Calculated properties

At the rev-vdW-DF2 level, IrCl(CO) adsorbed on Al/Ir-terminated IrAl(110) precovered with 4.9 I per nm² (1.02 nm² cell) shows a shortest interfacial Ir–Al bond, adsorbate Ir to surface Al of 2.40 angstrom, a shortest Ir(adsorbate)–Ir(surface) bond length of 2.83 angstrom, a shortest interfacial C–Ir bond, adsorbate C to surface Ir of 2.06 angstrom, a d_Ir–C of the adsorbed species of 2.01 angstrom, a d_C–O of the adsorbed species of 1.18 angstrom and a d_Ir–Cl of the adsorbed species of 2.34 angstrom.